Simulation summary

* HFeSe₂ (Pnnm, no. 58), +3% biaxial strain in the (100) plane: DFT (LDA) mean density of states in a window of roughly ±0.2 eV centred on EF 0.567 states/eV per atom, spin polarization near EF 12.41 %, highest spin moment of any atom 0.684 μB, total energy per atom referenced to zero strain 13.16 meV/atom, ⟨σ∥⟩ (tension positive) 5.217 GPa
* NdFeO3 (Pm-3m), at 5 GPa: DFT-PBE (remark: not the ground state) mean density of states in a window of roughly ±0.2 eV centred on EF 2.326 states/eV per atom, spin polarization near EF 43.82 %, highest spin moment of any atom 3.049 μB; vs measured: NdFeO3 (orthorhombic perovskite, Pnma) at ambient pressure: ordered moment = 4.57 μB (powder, for Fe, neutron diffraction)
* SrAl₂SnO₆ (P4/mmm, no. 123): DFT-PBE mean density of states in a window of roughly ±0.2 eV centred on EF 0.233 states/eV per atom
* alpha-Zr, +2% uniaxial strain along [11-20]: DFT-PBE mean density of states in a window of roughly ±0.2 eV centred on EF 1.045 states/eV per atom, mean carrier speed at the Fermi energy 3.210 10⁵ m/s, total energy per atom referenced to zero strain 2.630 meV/atom, σ (uniaxial, tension positive) 1.803 GPa
* IrO₂ (Fm3̄m, no. 225), on the lattice of HfO2: DFT (LDA) mean density of states in a window of roughly ±0.2 eV centred on EF 0.474 states/eV per atom, mean carrier speed at the Fermi energy 4.613 10⁵ m/s, highest spin moment of any atom 0.000 μB
* Sc2GaAl (Cmmm): optB86b-vdW mean density of states in a window of roughly ±0.2 eV centred on EF 0.594 states/eV per atom, mean carrier speed at the Fermi energy 3.108 10⁵ m/s
* LiLaCdAs₂ (Pmmm, no. 47), at 5 GPa: vdW-DF-C09 mean density of states in a window of roughly ±0.2 eV centred on EF 0.256 states/eV per atom
* HfZrN2 (P-3m1), on the lattice of HfMoN2: WC mean density of states in a window of roughly ±0.2 eV centred on EF 0.435 states/eV per atom, mean carrier speed at the Fermi energy 4.713 10⁵ m/s
* Ti2MoCu3 (P3m1), at 15 GPa: DFT (r2SCAN) mean density of states in a window of roughly ±0.2 eV centred on EF 0.914 states/eV per atom
* Be2Ge (Fm-3m), +2.25% biaxial strain in the (110) plane, other dimensions held: LDA (VWN) mean density of states in a window of roughly ±0.2 eV centred on EF 0.087 states/eV per atom
* AuAlO₂ (P4/mmm, no. 123): DFT (LDA) (remark: doubtful: the average over energy may be far from the value at the Fermi level itself, and can even change the other way) mean density of states in a window of roughly ±0.2 eV centred on EF 0.511 states/eV per atom
* B1 SiC, +2% biaxial strain in the (001) plane: WC mean density of states in a window of roughly ±0.2 eV centred on EF 0.153 states/eV per atom, mean carrier speed at the Fermi energy 5.065 10⁵ m/s
* CaFe₂P₂ (I4/mmm, no. 139): DFT-PBEsol mean density of states in a window of roughly ±0.2 eV centred on EF 0.410 states/eV per atom, intraband plasma frequency ωp (isotropic average) 3.597 eV, unscreened plasma energy in the basal plane 3.275 eV, free-carrier plasma energy in the c direction 4.166 eV, ⟨ρλ⟩ (orientational average) 16.52 10⁻¹⁶ Ω m², ρλ figure of merit for basal-plane transport 19.41 10⁻¹⁶ Ω m²
* FeCoNi₂B₂ (Fmm2, no. 42): DFT-PBE mean density of states in a window of roughly ±0.2 eV centred on EF 0.894 states/eV per atom, spin polarization near EF -38.50 %, highest spin moment of any atom 2.092 μB
* PdCd₃ (Pm3̄m, no. 221): r2SCAN+rVV10 mean density of states in a window of roughly ±0.2 eV centred on EF 0.290 states/eV per atom
* Hf₄CN₃ (I4/mmm, no. 139), at 8 GPa: BLYP mean density of states in a window of roughly ±0.2 eV centred on EF 0.249 states/eV per atom
* TlIn₂ (P6/mmm, no. 191): DFT (r2SCAN) mean density of states in a window of roughly ±0.2 eV centred on EF 0.479 states/eV per atom, mean carrier speed at the Fermi energy 10.55 10⁵ m/s
* Sb3Ga2P4As (R3m): PBE+D3(BJ) mean density of states in a window of roughly ±0.2 eV centred on EF 0.171 states/eV per atom
* Sr2Ga3Al5 (P2): PBE+D3(BJ) mean density of states in a window of roughly ±0.2 eV centred on EF 0.227 states/eV per atom
* FeSe, two-dimensional crystal: DFT-PBEsol (remark: doubtful) mean density of states in a window of roughly ±0.2 eV centred on EF 0.680 states/eV per atom
* Cu₆GaPb (Pmm2, no. 25), -2% uniaxial strain along [100]: DFT-PBEsol mean density of states in a window of roughly ±0.2 eV centred on EF 0.290 states/eV per atom, total energy per atom referenced to zero strain 1.705 meV/atom, σ (uniaxial, tension positive) -2.133 GPa
* RuFe₆ (C2/m, no. 12), -1.5% uniaxial strain along [010]: DFT (LDA) mean density of states in a window of roughly ±0.2 eV centred on EF 1.060 states/eV per atom, spin polarization near EF 19.31 %, highest spin moment of any atom 2.268 μB
* Ag6GaBi (Pmm2), -2.25% biaxial strain in the (001) plane: DFT-PBE mean density of states in a window of roughly ±0.2 eV centred on EF 0.306 states/eV per atom, ⟨σ∥⟩ (tension positive) -1.970 GPa
* ZrTiC₂ (P4/mmm, no. 123): r2SCAN+rVV10 mean density of states in a window of roughly ±0.2 eV centred on EF 0.135 states/eV per atom, ΔE (vs. C2/m phase) 23.73 meV/atom